{"compound": "reaction Si(CH₃)₂(CHCH₂)* → Si(CH₃)(CHCH₂)* + CH₃* on Al/Cu-terminated η2-CuAl(001) (axes b < c < a)", "method": "harmonic transition-state theory on rev-vdW-DF2", "remark": "this method missed its lab check on barriers; the saddle has no imaginary mode on a rigid slab; the surface itself rearranges", "log10 of the forward rate coefficient in s⁻¹ at 200 °C": 1.2, "log10 of the forward rate coefficient in s⁻¹ at 300 °C": 3.3, "log10 of the forward rate coefficient in s⁻¹ at 400 °C": 4.7, "common logarithm of the rate constant of the back reaction in s⁻¹ per site, at 300 °C and unit coverages": 4.2}
{"compound": "surface-hydroxylated m-HfO₂(001) (7.6 OH_br/nm²)", "system": "C atom (bonded to O and 2 C; one of 2 alike) of intact adsorbed acetylacetone (enol), adsorption density 0.95 nm⁻²", "method": "PBEsol ΔSCF on r2SCAN+rVV10 geometries", "remark": "not checked against measurements; at best metastable, as a reacted form is lower; less sure, as electrons probably drifted into a level that the hole pulls down", "core-level C 1s binding-energy shift relative to C bonded to O and 2 C in gaseous Hacac, C-O 1.25 Å, C-C 1.43 to 1.50 Å [eV]": -0.47}
{"compound": "TiAl3", "space_group": "I4/mmm", "system": "D022 structure, in shear on (001) along [110], other stresses relaxed", "method": "DFT-PBEsol", "remark": "past the first instability in r2SCAN", "true shear stress at a shear strain of 21% [GPa]": 15.6, "true shear stress at a shear strain of 22.8% [GPa]": 15.9, "true shear stress at a shear strain of 24.5% [GPa]": 15.7, "true shear stress at a shear strain of 28% [GPa]": 14.7}
{"compound": "the gas-phase reaction Ga(Me-amd) + H2O → Ga(OH) + HMe-amd", "system": "Me-amd: N,N'-dimethylacetamidinato", "method": "ωB97M-V//PBE0-D3(BJ)", "remark": "not checked against measurements", "reaction Gibbs energy, ΔrG, at T = 298 K and p = 1 bar [kJ mol⁻¹]": -16, "reaction Gibbs energy, ΔrG, at T = 500 K and p = 1 bar [kJ mol⁻¹]": -20, "reaction Gibbs energy, ΔrG, at T = 700 K and p = 1 bar [kJ mol⁻¹]": -24}
{"compound": "monoclinic ZrO2", "space_group": "P21/c", "system": "Sc on Zr's site next to Sc on Zr's site, charge 0, atom: Sc with 7 O at 2.08 to 2.25 Å, part of the defect", "method": "HSE06 ΔSCF on r2SCAN geometries", "remark": "such values missed their lab check, which had only other elements", "Sc 2p core-level binding energy shift relative to substitutional Sc on the Zr site in charge state -1 [eV]": 0.24}
{"compound": "bare W(110) surface", "system": "C atom (in C4H10AlO; bonded to 3 H and Al) of the adsorbed product of the step AlMe2(OiPr) → AlMe(OiPr)* + Me*, adsorption density 0.88 nm⁻²", "method": "RPBE ΔSCF on r2SCAN+rVV10 geometries", "remark": "not checked against measurements; the product may have lower forms; a charge-transfer final state, so the main line may lie higher", "C 1s CLS (reference: C bonded to 3 H and Al in gas-phase Al(CH3)2(OiPr), work function φ of the adsorbate-free surface added) [eV]": -1.23}
{"compound": "amorphous Ga₂O₃ (a-Ga₂O₃)", "system": "O atom (bonded to 3 Ga; 3.10 Å from the defect) at an O vacancy holding one H (charge -1; as H on metal; the missing O was bonded to 3 Ga; nearest metals Ga at 1.7 Å, Ga at 1.7 Å, Ga at 2.0 Å, Ga at 3.3 Å and Ga at 3.3 Å)", "method": "LAK on r2SCAN geometries", "remark": "such values missed their lab check; a learned potential made the glass; metals trap two of the electrons", "¹⁷O C_Q [MHz]": 4.78}
{"compound": "Ta-for-Ti substitution at the (113) twin interface in TiSi₂ with the C54 structure", "system": "A = 0.72 nm² per solute, unit cell set with c > b > a", "method": "DFT-r2SCAN", "remark": "not checked against measurements", "solute segregation energy to the energetically preferred site from a substitutional site in bulk TiSi₂ (negative if bound) [eV]": 0.13}
{"compound": "α-aluminum(III) oxide", "system": "vanadium-for-Al substitution, total magnetic moment 0 μB for q = +2 and 1 μB for q = +1", "method": "DD-r2SCAN + one-dimensional multiphonon theory with HSE06 coupling", "remark": "such values missed their lab check badly, and real capture can be far faster", "direct nonradiative multiphonon hole capture cross section at T = 300 K, initial charge state +1 [cm²]": 1.2e-19}
{"compound": "non-crystalline Na₂Si₂O₅", "system": "reaction Si-O + HF → Si-F + H-O of one molecule with one Si-O bond, one site chosen for a low-lying TS, bond length 1.57 Å, attacked Si neighbors: 4 O, leaving O neighbors: 1 Si + 3 Na, angles to the bond: 94°, 99°, 127°", "method": "PBE0-D3(BJ) on r2SCAN+rVV10 geometries", "remark": "barely checked against measurements; a learned potential made the glass; other bonds change too; probably about 0.2 eV too low, to judge by coupled cluster on molecules; the search is unsure in glasses with a metal; the attacked bond doesn't fully break; a higher saddle may lie on the way", "relative TS energy ΔETS (w.r.t. the gas-phase reactant and guest-free glass) [eV]": -0.63}
{"compound": "bare Cu(111)", "system": "surface Cu atom (bonded to 9 Cu, and to N of the adsorbate; 0.3 Å above the adsorbate-free surface's top heavy atom) beside intact adsorbed trimethyl(pyrrolidino)silane, coverage 0.67 per nm²", "method": "r2SCAN ΔSCF on r2SCAN+rVV10 geometries", "remark": "its lab check passed, but had no case like this", "Cu 2p3/2 core-level binding energy (CLBE, Fermi-level reference, aligned to one measured peak) [eV]": 932.35, "Cu 2p3/2 core-level shift with respect to the substrate line [eV]": -0.45, "initial-state term of ΔEB(Cu 2p3/2) relative to the substrate line [eV]": -0.52, "Cu 2p3/2 final-state shift vs. the substrate line [eV]": 0.07}
{"compound": "Ta₂Si (ditantalum silicide)", "space_group": "I4/mcm, tetragonal", "system": "freestanding 0.41-nm-thick (100)-oriented thin film, 4 atomic planes, top and bottom surfaces terminated by silicon", "method": "RPBE on rescaled r2SCAN geometries", "electronic density of states at the Fermi energy, N(EF) [states/(eV atom)]": 0.924}
{"compound": "clean InN(0001)-2×2 with In adatoms", "system": "reaction GeH4(g) → GeH3* + H* (dissociative adsorption; GeH3 goes to the In rest atom and H to the In adatom) at an adatom and the nearest rest atom (bare In and bare In), 1.30 nm² cell", "method": "r2SCAN+rVV10", "remark": "not checked against measurements; its electronic state is in doubt; the path was followed in a higher electronic state; the surface has already gained unpaired spins", "E_ads of the unreacted molecule (negative = bound) [eV]": -0.44}
{"compound": "α-cristobalite SiO₂(101) slab bearing 4.9 single silanols (≡Si-OH) per square nanometer of surface", "system": "band of the twist of CH2 bonded to C and Mo (mixed with the rock of CH3 bonded to C; one mode per cell) at the reacting site after the step O-MoCl4* + AlEt3 → O-MoEtCl3* + AlEt2Cl (earlier: MoCl5 binds at O-H and loses Cl as HCl), cell area 1.6 nm²", "method": "DFT-PBEsol", "remark": "such values missed their lab check in r2SCAN+rVV10; another conformer than in r2SCAN+rVV10; the product may have lower forms", "harmonic frequency [cm-1]": 842}
{"compound": "Mg3CdTe4", "space_group": "P-43m", "system": "As on Cd's site, an ordered alloy", "method": "r2SCAN+rVV10", "Bader charge of the As atom in charge state +1 [e]": 0.31, "Bader charge of the As atom in charge state 0 [e]": 0.16, "Bader charge of the As atom in charge state -1 [e]": -0.20}
{"compound": "ZrSiO4", "space_group": "I41/amd", "system": "N on O's site, net spin 2 μB at charge +3 and 1 μB at charge +2, in a metastable form at charge +2", "method": "DFT-r2SCAN", "remark": "one charge is never the lowest (negative U); the same atoms are lower as another defect; such barriers missed their lab check, and real ones can be far lower", "activation barrier for capture of an electron at charge +3, Marcus model [eV]": 1.23, "classical barrier for hole capture at charge state +2 (configuration-coordinate diagram) [eV]": 0.06, "nonradiative hole capture barrier in the Marcus approximation, charge state +2 before capture [eV]": 0.07}